Relaxed structures from a DFT study of Ti on Co's site at the prismatic ⟨a⟩ edge dislocation in Co (P63/mmc)

They can include metastable forms and reference structures, such as a clean host or a free molecule. Learned potentials proposed many of the starting structures, and made any amorphous part.

The defect in the dipole's cell (Co647Ti, net moment 1068.7 μB), relaxed in RPBE with the first 418 atoms held:
648
Lattice="34.2018 0 0 1.196 26.1624 0 0 0 8.156" pbc="T T T"
Co 17.907 1.325 0.001
Co 15.282 1.448 0.001
Co 33.582 1.363 0.001
Co 2.027 1.491 0.001
Co 4.681 1.609 0.001
Co 12.645 1.569 0.001
Co 7.336 1.68 0.001
Co 10.004 1.654 0.001
Co 19.279 3.416 0.001
Co 32.184 3.433 0.001
Co 0.604 3.548 0.001
Co 16.681 3.523 0.001
Co 14.055 3.643 0.001
Co 3.256 3.677 0.001
Co 5.948 3.788 0.001
Co 8.689 3.794 0.001
Co 11.393 3.764 0.001
Co 20.625 5.539 0.001
Co 23.17 5.476 0.001
Co 25.712 5.454 0
Co 28.258 5.478 0
Co 30.814 5.542 0
Co 18.069 5.632 0.001
Co 33.387 5.639 0
Co 15.489 5.74 0.001
Co 1.791 5.756 0
Co 4.462 5.893 0
Co 12.86 5.859 0.001
Co 7.307 5.96 0.001
Co 10.089 5.976 0.001
Co 24.451 7.643 0
Co 26.961 7.641 0
Co 21.945 7.691 0.001
Co 29.471 7.686 0
Co 19.448 7.778 0.001
Co 31.973 7.774 0
Co 16.964 7.889 0.001
Co 34.456 7.896 0.001
Co 14.511 8.026 0.001
Co 2.693 8.055 0.001
Co 12.108 8.194 0.001
Co 5.075 8.252 0.001
Co 7.418 8.374 0.002
Co 9.756 8.363 0.001
Co 25.699 9.824 0
Co 28.177 9.848 0
Co 20.755 9.941 0.001
Co 23.222 9.857 0
Co 30.647 9.928 0
Co 33.101 10.05 0.001
Co 18.301 10.056 0.001
Co 1.332 10.203 0.001
Co 15.864 10.191 0.001
Co 13.442 10.341 0.001
Co 3.75 10.373 0.001
Co 6.172 10.517 0.001
Co 11.025 10.488 0.001
Co 8.597 10.565 0.001
Co 19.579 12.227 0.001
Co 17.148 12.363 0.001
Co 34.24 12.359 0.001
Co 2.466 12.515 0.001
Co 14.72 12.501 0.001
Co 4.905 12.645 0.001
Co 12.286 12.629 0.001
Co 7.365 12.718 0.001
Co 9.833 12.71 0.001
Co 18.404 14.535 0.001
Co 1.202 14.665 0.001
Co 15.973 14.668 0.001
Co 3.648 14.791 0.001
Co 13.531 14.785 0.001
Co 6.114 14.875 0.001
Co 8.594 14.902 0.001
Co 11.071 14.87 0.001
Co 17.246 16.829 0.001
Co 2.369 16.935 0.001
Co 14.794 16.94 0.001
Co 4.845 17.024 0.001
Co 12.322 17.026 0.001
Co 7.337 17.072 0.001
Co 9.833 17.072 0.001
Co 16.109 19.079 0.001
Co 3.535 19.158 0.001
Co 6.054 19.223 0.001
Co 8.577 19.248 0.001
Co 11.097 19.229 0.001
Co 13.61 19.169 0.001
Co 4.732 21.344 0.001
Co 14.95 21.284 0.001
Co 7.291 21.399 0.001
Co 9.845 21.406 0.001
Co 12.396 21.365 0.001
Co 3.377 23.429 0.001
Co 16.319 23.366 0.001
Co 5.975 23.517 0.001
Co 11.141 23.542 0.001
Co 13.726 23.47 0.001
Co 8.561 23.56 0.001
Co 17.711 25.425 0.001
Co 1.986 25.481 0.001
Co 15.089 25.548 0.001
Co 4.62 25.599 0.001
Co 12.473 25.646 0.001
Co 7.243 25.683 0.001
Co 9.857 25.705 0.001
Co 16.566 0.744 2.04
Co 0.731 0.806 2.04
Co 3.376 0.924 2.04
Co 13.939 0.867 2.04
Co 6.025 1.021 2.04
Co 8.662 1.047 2.04
Co 11.309 0.97 2.04
Co 20.552 2.698 2.04
Co 30.901 2.732 2.04
Co 17.96 2.802 2.04
Co 33.513 2.845 2.04
Co 15.352 2.922 2.04
Co 1.942 2.969 2.04
Co 12.724 3.042 2.04
Co 4.597 3.087 2.04
Co 10.064 3.137 2.04
Co 7.308 3.195 2.04
Co 21.884 4.802 2.04
Co 24.435 4.759 2.039
Co 26.988 4.764 2.04
Co 29.547 4.817 2.04
Co 19.329 4.884 2.04
Co 32.116 4.905 2.04
Co 0.498 5.011 2.04
Co 16.766 4.986 2.04
Co 3.113 5.12 2.04
Co 14.178 5.092 2.04
Co 5.794 5.2 2.04
Co 8.76 5.176 2.04
Co 11.54 5.184 2.04
Co 23.183 6.936 2.039
Co 25.704 6.915 2.039
Co 28.227 6.94 2.039
Co 20.671 6.998 2.04
Co 30.746 7.003 2.039
Co 18.172 7.089 2.04
Co 33.251 7.098 2.04
Co 1.523 7.213 2.04
Co 15.695 7.195 2.04
Co 3.937 7.349 2.04
Co 13.263 7.314 2.04
Co 10.896 7.438 2.04
Co 6.281 7.463 2.041
Co 8.582 7.479 2.041
Co 21.96 9.141 2.04
Co 24.448 9.093 2.039
Co 26.944 9.091 2.039
Co 29.437 9.137 2.039
Co 19.489 9.227 2.04
Co 31.914 9.225 2.04
Co 17.037 9.339 2.04
Co 34.367 9.346 2.04
Co 2.593 9.495 2.04
Co 14.605 9.47 2.04
Co 12.192 9.616 2.04
Co 5.001 9.655 2.04
Co 9.791 9.741 2.04
Co 7.399 9.761 2.041
Co 20.752 11.383 2.04
Co 18.31 11.501 2.04
Co 33.081 11.494 2.04
Co 1.31 11.644 2.04
Co 15.879 11.634 2.04
Co 3.734 11.798 2.04
Co 13.454 11.774 2.04
Co 6.161 11.919 2.04
Co 11.028 11.897 2.04
Co 8.596 11.958 2.04
Co 17.136 13.806 2.04
Co 14.705 13.942 2.04
Co 2.472 13.952 2.04
Co 4.911 14.076 2.04
Co 7.362 14.142 2.04
Co 9.819 14.136 2.04
Co 12.267 14.062 2.04
Co 15.982 16.112 2.04
Co 3.635 16.233 2.04
Co 13.528 16.227 2.04
Co 6.105 16.314 2.04
Co 8.584 16.34 2.04
Co 11.061 16.309 2.04
Co 14.834 18.39 2.04
Co 4.811 18.475 2.04
Co 7.321 18.523 2.04
Co 9.83 18.522 2.04
Co 12.336 18.475 2.04
Co 16.21 20.536 2.04
Co 3.465 20.619 2.04
Co 13.654 20.628 2.04
Co 6.022 20.685 2.04
Co 8.568 20.71 2.04
Co 11.11 20.689 2.04
Co 4.695 22.818 2.04
Co 12.416 22.836 2.04
Co 14.999 22.752 2.04
Co 7.276 22.873 2.04
Co 9.846 22.879 2.04
Co 16.37 24.843 2.04
Co 3.33 24.912 2.04
Co 5.953 25.005 2.04
Co 8.555 25.049 2.04
Co 11.148 25.03 2.04
Co 13.756 24.95 2.04
Co 17.907 1.325 4.079
Co 15.282 1.448 4.079
Co 33.582 1.363 4.079
Co 2.027 1.491 4.079
Co 4.681 1.609 4.079
Co 12.645 1.569 4.079
Co 7.336 1.68 4.079
Co 10.004 1.654 4.079
Co 19.279 3.416 4.079
Co 32.184 3.433 4.079
Co 0.604 3.548 4.078
Co 16.681 3.523 4.079
Co 14.055 3.643 4.079
Co 3.256 3.677 4.079
Co 5.948 3.788 4.079
Co 8.689 3.794 4.079
Co 11.393 3.764 4.079
Co 20.625 5.539 4.079
Co 23.17 5.476 4.079
Co 25.712 5.454 4.078
Co 28.258 5.478 4.078
Co 30.814 5.542 4.078
Co 18.069 5.632 4.079
Co 33.387 5.639 4.078
Co 15.489 5.74 4.079
Co 1.791 5.756 4.078
Co 4.462 5.893 4.078
Co 12.86 5.859 4.079
Co 7.307 5.96 4.079
Co 10.089 5.976 4.079
Co 24.451 7.643 4.078
Co 26.961 7.641 4.078
Co 21.945 7.691 4.079
Co 29.471 7.686 4.078
Co 19.448 7.778 4.079
Co 31.973 7.774 4.078
Co 16.964 7.889 4.079
Co 34.456 7.897 4.079
Co 14.511 8.026 4.079
Co 2.693 8.055 4.079
Co 12.108 8.194 4.079
Co 5.075 8.252 4.079
Co 7.418 8.374 4.08
Co 9.756 8.363 4.079
Co 25.699 9.824 4.078
Co 28.177 9.848 4.078
Co 20.755 9.941 4.079
Co 23.222 9.857 4.078
Co 30.647 9.928 4.078
Co 33.101 10.05 4.079
Co 18.301 10.056 4.079
Co 1.332 10.203 4.079
Co 15.864 10.191 4.079
Co 13.442 10.341 4.079
Co 3.75 10.373 4.079
Co 6.172 10.517 4.079
Co 11.025 10.488 4.079
Co 8.597 10.565 4.079
Co 19.579 12.227 4.079
Co 17.148 12.363 4.079
Co 34.24 12.359 4.079
Co 2.466 12.515 4.079
Co 14.72 12.501 4.079
Co 4.905 12.645 4.079
Co 12.286 12.629 4.079
Co 7.365 12.718 4.079
Co 9.833 12.71 4.079
Co 18.404 14.535 4.079
Co 1.202 14.665 4.079
Co 15.973 14.668 4.079
Co 3.648 14.791 4.079
Co 13.531 14.785 4.079
Co 6.114 14.875 4.079
Co 8.594 14.902 4.079
Co 11.071 14.87 4.079
Co 17.246 16.829 4.079
Co 2.369 16.935 4.079
Co 14.794 16.94 4.079
Co 4.845 17.024 4.079
Co 12.322 17.026 4.079
Co 7.337 17.072 4.079
Co 9.833 17.072 4.079
Co 16.109 19.079 4.079
Co 3.535 19.158 4.079
Co 6.054 19.223 4.079
Co 8.577 19.248 4.079
Co 11.097 19.229 4.079
Co 13.61 19.169 4.079
Co 4.732 21.344 4.079
Co 14.95 21.284 4.079
Co 7.291 21.399 4.079
Co 9.845 21.406 4.079
Co 12.396 21.365 4.079
Co 3.377 23.429 4.079
Co 16.319 23.366 4.079
Co 5.975 23.517 4.079
Co 11.141 23.542 4.079
Co 13.726 23.47 4.079
Co 8.561 23.56 4.079
Co 17.711 25.425 4.079
Co 1.986 25.481 4.079
Co 15.089 25.548 4.079
Co 4.62 25.599 4.079
Co 12.473 25.646 4.079
Co 7.243 25.683 4.079
Co 9.857 25.705 4.079
Co 16.566 0.744 6.118
Co 0.731 0.806 6.118
Co 3.376 0.924 6.118
Co 13.939 0.867 6.118
Co 6.025 1.021 6.118
Co 8.662 1.047 6.118
Co 11.309 0.97 6.118
Co 20.552 2.698 6.118
Co 30.901 2.732 6.118
Co 17.96 2.802 6.118
Co 33.513 2.845 6.118
Co 15.352 2.922 6.118
Co 1.942 2.969 6.118
Co 12.724 3.042 6.118
Co 4.597 3.087 6.118
Co 10.064 3.137 6.118
Co 7.308 3.195 6.118
Co 21.884 4.802 6.118
Co 24.435 4.759 6.117
Co 26.988 4.764 6.118
Co 29.547 4.817 6.118
Co 19.329 4.884 6.118
Co 32.116 4.905 6.118
Co 0.498 5.011 6.118
Co 16.766 4.986 6.118
Co 3.113 5.12 6.118
Co 14.178 5.092 6.118
Co 5.794 5.2 6.118
Co 8.76 5.176 6.118
Co 11.54 5.184 6.118
Co 23.183 6.936 6.117
Co 25.704 6.915 6.117
Co 28.227 6.94 6.117
Co 20.671 6.998 6.118
Co 30.746 7.003 6.117
Co 18.172 7.089 6.118
Co 33.251 7.098 6.118
Co 1.523 7.213 6.118
Co 15.695 7.195 6.118
Co 3.937 7.349 6.118
Co 13.263 7.314 6.118
Co 10.896 7.438 6.118
Co 6.281 7.463 6.119
Co 8.582 7.479 6.119
Co 21.96 9.141 6.118
Co 24.448 9.093 6.117
Co 26.944 9.091 6.117
Co 29.437 9.137 6.117
Co 19.489 9.227 6.118
Co 31.914 9.225 6.118
Co 17.037 9.339 6.118
Co 34.367 9.346 6.118
Co 2.593 9.495 6.118
Co 14.605 9.47 6.118
Co 12.192 9.616 6.118
Co 5.001 9.655 6.118
Co 9.791 9.741 6.118
Co 7.399 9.761 6.119
Co 20.752 11.383 6.118
Co 18.31 11.501 6.118
Co 33.081 11.494 6.118
Co 1.31 11.644 6.118
Co 15.879 11.634 6.118
Co 3.734 11.798 6.118
Co 13.454 11.774 6.118
Co 6.161 11.919 6.118
Co 11.028 11.897 6.118
Co 8.596 11.958 6.118
Co 17.136 13.806 6.118
Co 14.705 13.942 6.118
Co 2.472 13.952 6.118
Co 4.911 14.076 6.118
Co 7.362 14.142 6.118
Co 9.819 14.136 6.118
Co 12.267 14.062 6.118
Co 15.982 16.112 6.118
Co 3.635 16.233 6.118
Co 13.528 16.227 6.118
Co 6.105 16.314 6.118
Co 8.584 16.34 6.118
Co 11.061 16.309 6.118
Co 14.834 18.39 6.118
Co 4.811 18.475 6.118
Co 7.321 18.523 6.118
Co 9.83 18.522 6.118
Co 12.336 18.475 6.118
Co 16.21 20.536 6.118
Co 3.465 20.619 6.118
Co 13.654 20.628 6.118
Co 6.022 20.685 6.118
Co 8.568 20.71 6.118
Co 11.11 20.689 6.118
Co 4.695 22.818 6.118
Co 12.416 22.836 6.118
Co 14.999 22.752 6.118
Co 7.276 22.873 6.118
Co 9.846 22.879 6.118
Co 16.37 24.843 6.118
Co 3.33 24.912 6.118
Co 5.953 25.005 6.118
Co 8.555 25.049 6.118
Co 11.148 25.03 6.118
Co 13.756 24.95 6.118
Co 23.14 1.121 0.001
Co 25.721 1.09 0.001
Co 28.307 1.133 0.001
Co 20.517 1.226 0
Co 30.944 1.249 0
Co 21.869 3.327 0.001
Co 24.437 3.279 0
Co 26.998 3.282 0.001
Co 29.575 3.335 0.001
Co 24.464 12.034 0
Co 26.92 12.023 0
Co 22.017 12.11 0.001
Co 29.372 12.084 0
Co 31.811 12.204 0.001
Co 25.689 14.213 0
Co 28.124 14.242 -0.001
Co 23.257 14.28 0.002
Co 20.831 14.399 0.001
Co 30.552 14.359 0.001
Co 32.975 14.511 0.001
Co 24.5 16.442 0.006
Co 29.292 16.502 0.007
Co 22.096 16.563 -0.001
Co 19.681 16.699 0.001
Co 31.7 16.66 -0.001
Co 34.123 16.81 0.001
Co 23.405 18.732 0.006
Co 30.374 18.799 0.006
Co 21.024 18.856 0.002
Co 32.779 18.944 0.002
Co 18.584 18.969 0.001
Co 1.041 19.062 0.001
Co 22.638 20.987 0
Co 31.222 21.04 0.001
Co 20.058 21.078 0.001
Co 17.501 21.183 0.001
Co 33.805 21.152 0.001
Co 2.171 21.259 0.001
Co 26.93 22.786 0.017
Co 21.507 23.148 0
Co 29.718 23.077 -0.001
Co 32.359 23.202 0
Co 18.907 23.255 0.001
Co 34.975 23.321 0.001
Co 25.621 25.067 0.001
Co 28.221 25.077 0.001
Co 22.943 25.211 0
Co 30.906 25.237 0
Co 20.32 25.316 0.001
Co 33.553 25.362 0.001
Co 24.424 0.433 2.04
Co 27.022 0.446 2.04
Co 21.798 0.527 2.04
Co 19.183 0.629 2.04
Co 29.657 0.562 2.04
Co 32.292 0.684 2.04
Co 23.143 2.615 2.04
Co 25.717 2.589 2.04
Co 28.296 2.632 2.04
Co 23.212 11.3 2.039
Co 25.687 11.265 2.039
Co 28.167 11.288 2.039
Co 30.634 11.368 2.039
Co 26.918 13.449 2.039
Co 22.002 13.547 2.04
Co 24.452 13.463 2.039
Co 29.379 13.515 2.039
Co 31.819 13.643 2.04
Co 19.567 13.67 2.04
Co 34.247 13.798 2.04
Co 25.694 15.608 2.039
Co 28.122 15.641 2.039
Co 23.267 15.7 2.04
Co 20.849 15.836 2.04
Co 30.543 15.787 2.039
Co 18.422 15.978 2.04
Co 32.959 15.951 2.04
Co 1.187 16.106 2.04
Co 24.569 17.845 2.039
Co 26.896 17.788 2.039
Co 29.22 17.923 2.04
Co 22.191 17.992 2.04
Co 19.777 18.145 2.04
Co 31.611 18.098 2.04
Co 17.316 18.275 2.04
Co 34.042 18.258 2.04
Co 2.316 18.383 2.04
Co 23.978 20.19 2.04
Co 21.351 20.308 2.04
Ti 26.935 20.268 2.04
Co 29.916 20.261 2.04
Co 18.76 20.421 2.04
Co 32.525 20.397 2.04
Co 35.11 20.518 2.04
Co 22.81 22.425 2.04
Co 25.463 22.377 2.04
Co 28.399 22.39 2.041
Co 20.189 22.528 2.04
Co 31.063 22.492 2.041
Co 17.587 22.646 2.04
Co 33.69 22.613 2.04
Co 2.098 22.729 2.04
Co 26.923 24.426 2.04
Co 24.235 24.526 2.04
Co 21.604 24.613 2.04
Co 29.614 24.557 2.04
Co 18.985 24.726 2.04
Co 32.264 24.677 2.04
Co 34.9 24.8 2.04
Co 23.14 1.121 4.079
Co 25.721 1.09 4.079
Co 28.307 1.133 4.079
Co 20.517 1.226 4.08
Co 30.944 1.249 4.08
Co 21.869 3.327 4.079
Co 24.437 3.279 4.079
Co 26.998 3.282 4.079
Co 29.575 3.336 4.079
Co 24.464 12.034 4.078
Co 26.92 12.023 4.078
Co 22.017 12.11 4.078
Co 29.372 12.084 4.078
Co 31.811 12.204 4.078
Co 25.69 14.213 4.079
Co 28.124 14.242 4.079
Co 23.257 14.28 4.078
Co 20.831 14.399 4.079
Co 30.552 14.359 4.078
Co 32.975 14.511 4.079
Co 24.5 16.442 4.073
Co 26.895 16.405 4.079
Co 29.292 16.502 4.071
Co 22.096 16.563 4.08
Co 19.681 16.699 4.079
Co 31.7 16.66 4.08
Co 34.123 16.81 4.079
Co 23.405 18.732 4.074
Co 25.734 18.68 4.11
Co 28.032 18.695 4.117
Co 30.374 18.8 4.073
Co 21.024 18.856 4.078
Co 32.779 18.944 4.079
Co 18.584 18.969 4.079
Co 1.041 19.062 4.079
Co 25.222 20.931 4.096
Co 28.638 20.928 4.097
Co 22.638 20.987 4.08
Co 31.222 21.04 4.08
Co 20.058 21.078 4.079
Co 17.501 21.183 4.079
Co 33.805 21.152 4.079
Co 2.171 21.259 4.079
Co 26.93 22.786 4.064
Co 21.507 23.148 4.08
Co 24.133 23.057 4.082
Co 29.718 23.078 4.082
Co 32.359 23.202 4.08
Co 18.907 23.255 4.079
Co 34.975 23.321 4.079
Co 25.621 25.067 4.079
Co 28.221 25.076 4.079
Co 22.943 25.211 4.08
Co 30.906 25.237 4.08
Co 20.32 25.316 4.08
Co 33.553 25.363 4.079
Co 24.424 0.429 6.118
Co 27.022 0.442 6.118
Co 21.801 0.523 6.118
Co 19.184 0.628 6.118
Co 29.654 0.558 6.118
Co 32.291 0.683 6.118
Co 23.143 2.613 6.118
Co 25.717 2.588 6.118
Co 28.296 2.63 6.118
Co 23.212 11.3 6.117
Co 25.687 11.264 6.117
Co 28.167 11.288 6.117
Co 30.634 11.368 6.117
Co 26.918 13.447 6.117
Co 22.001 13.544 6.118
Co 24.452 13.462 6.117
Co 29.378 13.514 6.117
Co 31.82 13.64 6.118
Co 19.566 13.67 6.118
Co 34.247 13.797 6.118
Co 25.695 15.611 6.117
Co 28.119 15.647 6.117
Co 23.265 15.692 6.118
Co 20.847 15.835 6.118
Co 30.544 15.778 6.117
Co 18.422 15.978 6.118
Co 32.96 15.95 6.118
Co 1.188 16.105 6.118
Co 24.542 17.809 6.117
Co 26.89 17.807 6.117
Co 29.246 17.885 6.117
Co 22.184 17.993 6.118
Co 19.774 18.144 6.118
Co 31.616 18.099 6.118
Co 17.316 18.275 6.118
Co 34.045 18.258 6.118
Co 2.316 18.383 6.118
Co 24.009 20.161 6.118
Co 29.894 20.234 6.119
Co 21.356 20.307 6.118
Co 26.937 20.28 6.116
Co 18.762 20.421 6.118
Co 32.522 20.397 6.118
Co 35.109 20.518 6.118
Co 25.504 22.343 6.119
Co 22.824 22.412 6.118
Co 28.364 22.357 6.119
Co 20.192 22.527 6.118
Co 31.05 22.48 6.119
Co 17.588 22.646 6.118
Co 33.688 22.612 6.118
Co 2.098 22.729 6.118
Co 26.924 24.417 6.118
Co 24.247 24.513 6.118
Co 29.602 24.545 6.118
Co 21.609 24.609 6.118
Co 18.987 24.725 6.118
Co 32.258 24.673 6.118
Co 34.899 24.8 6.118
Co 25.734 18.68 8.123
Co 28.032 18.695 8.116
Co 25.224 20.932 8.141
Co 28.637 20.928 8.139
Co 26.895 16.405 8.155
Co 24.133 23.057 8.155
